DFT results

Task: estimate the transition-state theory on HSE06-D3(BJ)//r²SCAN+rVV10 result for the reaction O-H* + Ru(EtCp)2 → O-Ru(EtCp)* + EtCpH (Ru(EtCp)2 = bis(ethylcyclopentadienyl)ruthenium) on β-Si3N4(0001) with mixed OH/NH termination (6.0 and 6.0 groups per nm², respectively) (1.50 nm² cell, gas at 10 Pa) (remark: r2SCAN+rVV10 missed its lab check on sticking probabilities; the slab has a lower form).
Answer: log10 of the net rate per site in s⁻¹, ignoring competing reactions (150 °C) -18.6, log10 of the net rate per site in s⁻¹, ignoring competing reactions (250 °C) -14.1, log10 of the net rate per site in s⁻¹, ignoring competing reactions (350 °C) -11.0 and log10 of the net rate per site in s⁻¹, ignoring competing reactions (450 °C) -8.9

Task: estimate the r²SCAN-D4//ωB97X-D3(BJ) result for electron-impact ion-pair formation from gas-phase RhOCl2 giving RhOCl⁺ and Cl⁻ (remark: not checked against measurements; a ground state's spin is unsure).
Answer: thermochemical threshold energy at 0 K 9.41 eV

Task: estimate the ωB97X-D3(BJ) result for gaseous InMe(SMe)⁻ (singlet, anion of: (methanethiolato)(methyl)indium).
Answer: zero-point energy 1.964 eV

Q: What does PBEsol on HSE06 geometries give for Sb on Al's site in α-Al2O3 (R-3c) (charge -1, spin 1/2, about C3 symmetry, nucleus: O with 3 Al at 1.80 to 1.90 Å, 2.61 Å from the atom with the most spin, mean of 3 alike)?
A: The isotropic ¹⁷O hyperfine coupling a is -44.8 MHz, the axial ¹⁷O hyperfine coupling b (A∥ = a + 2b) is -7.13 MHz, the quadrupole coupling eQVzz/h of ¹⁷O is 2.68 MHz and the net spin on the atom (in its Voronoi cell) is 0.059 electrons.